Formula & Symmetry & Case & Theory & Remark & Result \\
\hline
CsSnSb & C2/m & neutral Sb vacancy, 36-atom cell & BEEF-vdW & - & electronic DOS in a window of about ±0.4 eV centered on the Fermi energy 0.224 states/eV per atom \\
(001) orthorhombic CsTl$_{4}$I$_{5}$ surface & Immm, orthorhombic & slab thickness = 12.5 Å & HSE06 & - & CBM depth below vacuum 2.4 eV \\
tetragonal BaCu$_{2}$O$_{2}$ & I4$_{1}$/amd, tetragonal & nickel at the copper position, on 1 of 12 sublattice sites & mBEEF & doubtful: it includes the strain energy of another functional's geometry & energy of substitution 0.3 eV \\
tetragonal MgLaPtGe$_{2}$ & I$\bar{4}$m2, tetragonal & neutral lanthanum vacancy, 25-site supercell & r2SCAN & - & electronic DOS in a window of about ±0.4 eV centered on the Fermi energy 0.305 states/eV per atom \\
triclinic MgGeF$_{4}$ & P1, triclinic & sheet, 1-layer & HSEsol & - & CBM depth below vacuum 1.2 eV \\
orthorhombic Al$_{2}$Ga$_{2}$N$_{2}$PSb & Amm2, orthorhombic & - & r2SCAN & - & V/N 17 A^3/atom \\
(100) orthorhombic Ca$_{3}$Zn surface & Pnma, orthorhombic & slab thickness = 3.9 Å & HSE06 & doubtful: it includes the strain energy of another functional's geometry & γ$_{surf}$ 0.5 J/m² \\
(010) wolframite-type GaTaO$_{4}$ surface & P2/c, monoclinic & slab thickness = 16.7 Å & HSE06 & - & nearest-neighbor distance averaged over all atoms 1.903 Å; distance between the top and bottom atomic planes of the slab 15.48 Å; minimum interatomic distance 1.862 Å \\